We ran MACE-MPA-0 (machine-learned potential) on GaAlB₂N₄ in R3m, rhombohedral and found that its formation energy per atom is -0.73 eV/atom.

When Ta₃VC₂ in Pm, monoclinic is calculated with N12, the formation energy per atom is -0.61 eV/atom.